Formula	Symmetry	Method	Result
triclinic lead gold iodide (Pb2AuI7)	P-1	r2SCAN+rVV10	conduction-band effective mass along c 0.27 m_e; electron effective mass m_e* (16° off the b-axis) 5.0 m_e; electron effective mass at 6° from the normal to the bc plane 12 m_e
trigonal Y6CdSi2S14	P3	DFT-r2SCAN	conduction-band effective mass parallel to the ab plane 1.1 m_e; conduction-band effective mass along c 0.66 m_e
monoclinic ordered Cs0.5Rb0.5TlF2	P2/m	DFT-r2SCAN	electron effective mass at 7° from c* 0.42 m_e; m_e*[010] 0.51 m_e; m_e* (7° from [100]) 0.57 m_e
triclinic C16H15N3O	P-1	r2SCAN+rVV10	effective mass m_n* for electrons 11° away from [10−1] 4.9 m_e; conduction-band effective mass 18° off the ac-plane normal 7.4 m_e; effective mass m_n* for electrons 16° away from [111] 33 m_e